tetragonal (P42/nmc) HfO2 with Fe on 18.8% of the cation sites and compensating vacancies on 4.69% of the O sites, stress-free, one quasi-random Hf26Fe6O61 cell
functional: DFT (r2SCAN)
remark: not checked against measurements; the tetragonal cell is distorted, and is tetragonal only on average
shortest pseudocubic lattice parameter: 5.030 Å
intermediate pseudocubic lattice constant: 5.073 Å
largest of the three pseudocubic cell lengths: 5.136 Å

3.12 cat.% Si-doped tetragonal HfO$_{2}$ (P42/nmc) with 1.56% uncompensated O vacancies per O site, 0 GPa, Hf$_{31}$SiO$_{63}$ quasirandom supercell, single configuration
functional: hybrid DFT (HSE06)
remark: not checked against measurements; the tetragonal cell is distorted, and is tetragonal only on average
shortest pseudocubic lattice parameter: 5.052 Å
intermediate pseudocubic lattice constant: 5.072 Å
largest of the three pseudocubic cell lengths: 5.196 Å

antipolar orthorhombic Pbca HfO$_{2}$, lattice-matched to the polar phase's (001) plane under -3% biaxial strain, in its own preferred orientation by energy
functional: DFT (LDA)
remark: not checked against measurements
shortest pseudocubic lattice parameter: 4.828 Å
intermediate pseudocubic lattice constant: 5.027 Å
largest of the three pseudocubic cell lengths: 5.219 Å

polar orthorhombic (Pca21) Hf0.5Zr0.5O2 with La on 6.25% of the cation sites and compensating vacancies on 1.56% of the O sites, clamped to the polar phase's (001) plane at +2% biaxial strain, in its own lowest orientation, one quasi-random Hf15Zr15La2O63 cell
functional: DFT (r2SCAN)
remark: not checked against measurements
shortest pseudocubic lattice parameter: 5.028 Å
intermediate pseudocubic lattice constant: 5.179 Å
largest of the three pseudocubic cell lengths: 5.404 Å

antipolar o-HfO$_{2}$ (Pbca) with 3.12% Ba cation substitution compensated by 1.56% vacancies on the O sublattice, lattice-matched to the polar phase's (111) plane under -2% biaxial strain, own minimum-energy orientation, cation disorder from a single Hf$_{31}$BaO$_{63}$ SQS
functional: DFT (r2SCAN)
remark: not checked against measurements
shortest pseudocubic lattice parameter: 4.982 Å
intermediate pseudocubic lattice constant: 5.063 Å
largest of the three pseudocubic cell lengths: 5.217 Å

tetragonal (P42/nmc) Hf0.5Zr0.5O2 with Lu on 6.25% of the cation sites and compensating vacancies on 1.56% of the O sites, clamped to the polar phase's (111) plane at +2% biaxial strain, in its own lowest orientation, one quasi-random Hf15Zr15Lu2O63 cell
functional: DFT (r2SCAN)
remark: not checked against measurements; the tetragonal cell is distorted, and is tetragonal only on average
shortest pseudocubic lattice parameter: 5.129 Å
intermediate pseudocubic lattice constant: 5.132 Å
largest of the three pseudocubic cell lengths: 5.225 Å

ZrO$_{2}$:Mg (3.12 cat%) in the monoclinic P21/c phase with compensating V_O on 1.56% of sites, lattice-matched to the polar phase's (111) plane under +1% biaxial strain, own minimum-energy orientation, cation disorder from a single Zr$_{31}$MgO$_{63}$ SQS
functional: DFT (r2SCAN)
remark: not checked against measurements; the monoclinic phase is strongly distorted
shortest pseudocubic lattice parameter: 4.968 Å
intermediate pseudocubic lattice constant: 5.131 Å
largest of the three pseudocubic cell lengths: 5.313 Å

Al-doped tetragonal (P42/nmc) Hf$_{0.5}$Zr$_{0.5}$O$_{2}$ with Al on 12.5% of cation sites and compensating vacancies on 3.12% of O sites, 0 GPa, Hf$_{14}$Zr$_{14}$Al$_{4}$O$_{62}$ quasirandom supercell, single configuration
functional: r2SCAN+rVV10
remark: not checked against measurements; the tetragonal cell is distorted, and is tetragonal only on average
shortest pseudocubic lattice parameter: 5.029 Å
intermediate pseudocubic lattice constant: 5.059 Å
largest of the three pseudocubic cell lengths: 5.138 Å

tetragonal P42/nmc ZrO$_{2}$ co-doped with Sc on 12.5% of cation sites and F on 6.25% of anion sites, 0 GPa, Zr$_{28}$Sc$_{4}$O$_{60}$F$_{4}$ quasirandom supercell, single configuration
functional: r2SCAN+rVV10
remark: not checked against measurements
shortest pseudocubic lattice parameter: 5.085 Å
intermediate pseudocubic lattice constant: 5.086 Å
largest of the three pseudocubic cell lengths: 5.204 Å

antipolar o-Hf$_{0.5}$Zr$_{0.5}$O$_{2}$ (Pbca) with 18.8% Lu cation substitution compensated by 4.69% vacancies on the O sublattice, 0 GPa, Hf$_{13}$Zr$_{13}$Lu$_{6}$O$_{61}$ quasirandom supercell, single configuration
functional: DFT (r2SCAN)
remark: not checked against measurements; a more distorted form of the stress-free antipolar phase is lower
shortest pseudocubic lattice parameter: 5.104 Å
intermediate pseudocubic lattice constant: 5.136 Å
largest of the three pseudocubic cell lengths: 5.215 Å

tetragonal P42/nmc ZrO$_{2}$ co-doped with Sc on 3.12% of cation sites and F on 1.56% of anion sites, 0 GPa, Zr$_{31}$ScO$_{63}$F quasirandom supercell, single configuration
functional: hybrid DFT (HSE06)
remark: not checked against measurements
shortest pseudocubic lattice parameter: 5.076 Å
intermediate pseudocubic lattice constant: 5.076 Å
largest of the three pseudocubic cell lengths: 5.202 Å

Hf$_{0.5}$Zr$_{0.5}$O$_{2}$:Ni (9.38 cat%) in the monoclinic P21/c phase with compensating V_O on 4.69% of sites, 0 GPa, Zr$_{15}$Hf$_{14}$Ni$_{3}$O$_{61}$ quasirandom supercell, single configuration
functional: hybrid DFT (HSE06)
remark: not checked against measurements
shortest pseudocubic lattice parameter: 5.147 Å
intermediate pseudocubic lattice constant: 5.159 Å
largest of the three pseudocubic cell lengths: 5.308 Å

monoclinic HfO$_{2}$ (P21/c) alloyed with Ti at 6.25% of the metal sites, lattice-matched to the polar phase's (111) plane under -1% biaxial strain, own minimum-energy orientation, cation disorder from a single Hf$_{30}$Ti$_{2}$O$_{64}$ SQS
functional: r2SCAN+rVV10
remark: not checked against measurements; the monoclinic phase is strongly distorted
shortest pseudocubic lattice parameter: 5.017 Å
intermediate pseudocubic lattice constant: 5.135 Å
largest of the three pseudocubic cell lengths: 5.353 Å

noncentrosymmetric orthorhombic Pca2₁ polymorph of ZrO$_{2}$, lattice-matched to the polar phase's (001) plane under -3% biaxial strain, in its own preferred orientation by energy
functional: r2SCAN+rVV10
remark: not checked against measurements
shortest pseudocubic lattice parameter: 4.909 Å
intermediate pseudocubic lattice constant: 5.113 Å
largest of the three pseudocubic cell lengths: 5.325 Å

polar orthorhombic (Pca21) Hf0.5Zr0.5O2 with Gd on 6.25% of the cation sites and compensating vacancies on 1.56% of the O sites, clamped to the polar phase's (001) plane at +1% biaxial strain, in its own lowest orientation, one quasi-random Hf15Zr15Gd2O63 cell
functional: DFT (r2SCAN)
remark: not checked against measurements
shortest pseudocubic lattice parameter: 5.049 Å
intermediate pseudocubic lattice constant: 5.121 Å
largest of the three pseudocubic cell lengths: 5.337 Å

aluminum–gadolinium co-doped tetragonal HfO$_{2}$ (P42/nmc), on 3.12% and 3.12% of cation sites respectively, with 1.56% of O sites vacant as compensation, 0 GPa, Hf$_{30}$AlGdO$_{63}$ quasirandom supercell, single configuration
functional: DFT (r2SCAN)
remark: not checked against measurements; the tetragonal cell is distorted, and is tetragonal only on average
shortest pseudocubic lattice parameter: 5.078 Å
intermediate pseudocubic lattice constant: 5.092 Å
largest of the three pseudocubic cell lengths: 5.220 Å

tetragonal (P42/nmc) Hf0.5Zr0.5O2 with Ho on 6.25% of the cation sites and compensating vacancies on 1.56% of the O sites, stress-free, one quasi-random Hf15Zr15Ho2O63 cell
functional: hybrid DFT (HSE06)
remark: not checked against measurements
shortest pseudocubic lattice parameter: 5.084 Å
intermediate pseudocubic lattice constant: 5.092 Å
largest of the three pseudocubic cell lengths: 5.174 Å

polar orthorhombic (Pca21) Hf0.5Zr0.5O2, clamped to the polar phase's (001) plane at +3% biaxial strain, in its own lowest orientation, one quasi-random Hf16Zr16O64 cell
functional: DFT-PBEsol
remark: not checked against measurements
shortest pseudocubic lattice parameter: 4.942 Å
intermediate pseudocubic lattice constant: 5.185 Å
largest of the three pseudocubic cell lengths: 5.400 Å

Ca-doped tetragonal (P42/nmc) Hf$_{0.5}$Zr$_{0.5}$O$_{2}$ with Ca on 3.12% of cation sites and compensating vacancies on 1.56% of O sites, 0 GPa, Zr$_{16}$Hf$_{15}$CaO$_{63}$ quasirandom supercell, single configuration
functional: hybrid DFT (HSE06)
remark: not checked against measurements
shortest pseudocubic lattice parameter: 5.078 Å
intermediate pseudocubic lattice constant: 5.079 Å
largest of the three pseudocubic cell lengths: 5.185 Å

non-polar orthorhombic (Pbcn) Hf0.75Zr0.25O2 with uncompensated vacancies on 1.56% of the O sites, 0 GPa, Hf$_{24}$Zr$_{8}$O$_{63}$ quasirandom supercell, single configuration
functional: DFT (r2SCAN)
remark: not checked against measurements
shortest pseudocubic lattice parameter: 4.940 Å
intermediate pseudocubic lattice constant: 5.211 Å
largest of the three pseudocubic cell lengths: 5.709 Å

nonpolar orthorhombic Pbcn polymorph of ZrO$_{2}$ at an Sn cation fraction of 18.8%, 0 GPa, Zr$_{26}$Sn$_{6}$O$_{64}$ quasirandom supercell, single configuration
functional: DFT (r2SCAN)
remark: not checked against measurements
shortest pseudocubic lattice parameter: 4.959 Å
intermediate pseudocubic lattice constant: 5.225 Å
largest of the three pseudocubic cell lengths: 5.714 Å

Ce-doped polar orthorhombic Hf$_{0.5}$Zr$_{0.5}$O$_{2}$ (Pca2₁) with Ce on 6.25% of cation sites, lattice-matched to the polar phase's (111) plane under +2% biaxial strain, own minimum-energy orientation, cation disorder from a single Hf$_{15}$Zr$_{15}$Ce$_{2}$O$_{64}$ SQS
functional: DFT (LDA)
remark: not checked against measurements
shortest pseudocubic lattice parameter: 5.071 Å
intermediate pseudocubic lattice constant: 5.077 Å
largest of the three pseudocubic cell lengths: 5.256 Å

antipolar orthorhombic (Pbca) ZrO2 with Sn on 6.25% of the cation sites and uncompensated vacancies on 1.56% of the O sites, stress-free, one quasi-random Zr30Sn2O63 cell
functional: DFT (LDA)
remark: not checked against measurements
shortest pseudocubic lattice parameter: 4.977 Å
intermediate pseudocubic lattice constant: 5.043 Å
largest of the three pseudocubic cell lengths: 5.216 Å

Hf$_{0.5}$Zr$_{0.5}$O$_{2}$:Sc (6.25 cat%) in the monoclinic P21/c phase with compensating V_O on 1.56% of sites, lattice-matched to the polar phase's (111) plane under -1% biaxial strain, own minimum-energy orientation, cation disorder from a single Hf$_{15}$Zr$_{15}$Sc$_{2}$O$_{63}$ SQS
functional: DFT (LDA)
remark: not checked against measurements; the monoclinic phase is strongly distorted
shortest pseudocubic lattice parameter: 5.015 Å
intermediate pseudocubic lattice constant: 5.112 Å
largest of the three pseudocubic cell lengths: 5.284 Å